* Ti2Te2P, isolated sheet: DFT-LDA density of states within about 0.4 eV of the Fermi level 0.484 states/eV per atom
* LiCaMg2 (space group P4/mmm): DFT (PBE) (remark: doubtful) density of states within about 0.2 eV of the Fermi level 0.561 states/eV per atom
* wurtzite tin carbide, (11-20) slab, H-terminated 3.5 Å slab: DFT (PBEsol) ionization energy 5.45 eV
* Ga3P2Bi (space group I-4m2, no. 119), neutral Ga vacancy (next to 2 Bi and 2 P), 30 atoms per supercell, pure elements as reference: DFT (PBE) defect formation energy 0.80 eV
* SnCuO2 (space group Cm, no. 8), isolated sheet, 2L: rev-vdW-DF2 (remark: doubtful: the k-mesh, or the interpolation on it, may be too coarse) density of states within about 0.2 eV of the Fermi level 0.295 states/eV per atom
* iron palladium (space group R-3m, no. 166): DFT (PBE) elastic constant C12 116.6 GPa, elastic constant C13 106.8 GPa, elastic constant C33 313.1 GPa, elastic constant C44 56.43 GPa, largest spin moment on one atom 2.974 μB; vs expt.: FePd (CuAu type, P4/mmm): ordered moment = 2.9 μB (for Fe, ordered state)
* ordered Ga0.5Al0.5P (space group P-4m2, no. 115), Cd substitutional on Al, 1-in-8 replacement: DFT (PBE) lattice constant a 3.911 Å, lattice constant c 5.531 Å, mean distance from the doped site to its 4 nearest neighbours 2.525 Å, change in volume per atom 1.270 %
* rock-salt germanium monotelluride, (100) slab, 6.0 Å thick film: DFT (PBE) ionization energy 3.85 eV
* FeCoNi (space group I4mm, no. 107), (100) slab, 5.0 Å thick film: DFT (PBE) density of states within about 0.2 eV of the Fermi level 1.239 states/eV per atom, spin polarisation near the Fermi level -70.79 %, largest spin moment on one atom 2.866 μB
* yttrium niobate (space group P2/c, no. 13), (010) slab, 10.8 Å thick film: revPBE (remark: doubtful: it includes the strain energy of another functional's geometry) surface energy 0.95 J/m2
* W2MoS4Se2 (space group Cm): DFT (PBE) hole mass (harmonic mean over directions) 0.705 m_e
* Ti3Ta3Al2C4 (space group P3m1, no. 156): r2SCAN meta-GGA lattice constant a 3.105 Å, lattice constant c 18.71 Å
* SiGe3P4Br4 (space group C2, no. 5): rev-vdW-DF2 volume 28.1 Å³/atom
* rock-salt hafnium monocarbide (space group Fm-3m, no. 225), neutral C self-interstitial, 32-atom host supercell, C-rich regime: r2SCAN meta-GGA defect formation energy 4.23 eV
* TiPtSe4 (space group C2/m, no. 12): PBE+D3(BJ) mean distance from Pt to its 6 nearest neighbours 2.539 Å, mean distance from Ti to its 6 nearest neighbours 2.555 Å
* Zr2BC2 (space group Fmmm, no. 69): r2SCAN meta-GGA volume 12.1 Å³/atom
* CeLaH4 (space group R-3m, no. 166): DFT (PBE) (remark: doubtful: it includes the strain energy of another functional's geometry) energy of formation -0.56 eV/atom
* iron, (001)-oriented slab, ≈13 Å thick, Fe → Mo substitution at the outermost Fe sites: WC work function 4.35 eV
* PtPdSi2 (space group Pmn21, no. 31), (100) slab, 7.1 Å thick film: DFT (PBEsol) surface energy 1.68 J/m2
* ilmenite-type zinc metastannate: rigid-ion Morse (force field) volume 11.2 Å³/atom
* ordered AlAs0.5P0.5 (space group P3m1, no. 156), (11-20) slab, 7.8 Å thick film: SevenNet-0+D3(BJ) (machine-learned potential) surface energy 0.89 J/m2
* Sn2CGe (space group R3m, no. 160), (11-20) slab, 7.8 Å thick film: DFT (PBEsol) ionization energy 4.28 eV
* ordered Ga0.25Al0.75, (100)-oriented slab, ~13 Å thick ({211} of the parent cubic lattice), outermost Ga replaced by In: DFT (PBEsol) calculated band gap 0.00 eV
* TaSnSe4 (space group P2/m, no. 10), isolated sheet, 2L: DFT-LDA density of states within about 0.2 eV of the Fermi level 0.414 states/eV per atom
* boron nitride (space group F-43m, no. 216), (110) slab, 7.7 Å thick film: HSE03 electron affinity 3.76 eV; vs expt.: BN (cubic, F-43m): electron affinity = -0.3 eV
* TiClF (space group P63/mmc, no. 194): r2SCAN meta-GGA density of states within about 0.2 eV of the Fermi level 0.578 states/eV per atom, spin polarisation near the Fermi level 30.54 %, largest spin moment on one atom 1.056 μB
* lanthanum copper oxyselenide (space group P4/nmm, no. 129), (100) slab, 6.1 Å thick film: DFT (PBEsol) ionization energy 3.33 eV
* HfTaC2 (space group R-3m, no. 166), Y substitutional on Hf, 1-in-7 replacement: MACE-MPA-0 (machine-learned potential) substitution energy 1.78 eV
* B2 NiAl (space group Pm-3m), (110) surface, 18.2 Å film: DFT (PBE) density of states within about 0.2 eV of the Fermi level 0.457 states/eV per atom
* Ca2HfGeO6 (space group Fm-3m, no. 225): HSE06@PBE calculated band gap 6.32 eV
* PtNiAl2 (space group I4/mmm, no. 139), (100) slab, 4.1 Å thick film: DFT (PBEsol) work function 4.85 eV
* ZrMoS3Te (space group P3m1, no. 156), I substitutional on S (site 3 of 6), dopant: I, 5.56%: DFT-LDA density of states within about 0.4 eV of the Fermi level 0.248 states/eV per atom